Calculated properties

Calculations on a neutral vacancy on the Ga sublattice (site 5 of 8) in triclinic As1 Ga8 P7 [P1, No. 1] (32-atom cell, from the pure elements) with r2SCAN yield a formation enthalpy of 4.75 eV.